DFT results

crystal	symmetry	theory	remark	enthalpy of mixing ΔH_mix from the I4/mmm end members HfZr3N4 and HfZr3C4 [meV per atom]
Hf2Zr6C3N5	C2, no. 5	PBE+rVV10L	doubtful: it includes the strain energy of another functional's geometry	-52.15
HfZr3C3N	C2/m, no. 12	PET-MAD-S 1.6 (machine-learned potential)	-	-53.56
HfZr3C2N2	C2, no. 5	PET-MAD-S 1.6 (machine-learned potential)	-	-70.78